First-principles data

Formula & System & Theory & Remark & Molecular adsorption energy (negative if bound) [eV] \\
\hline
amorphous SiO$_{2}$ surface bearing 4.1 OH groups per nm² & 1-hexyne adsorbed, 1.45 nm² cell & optB88-vdW//r2SCAN+rVV10 & not checked against measurements; one patch of a glass that a learned potential made; the slab has a lower form & -1.14 \\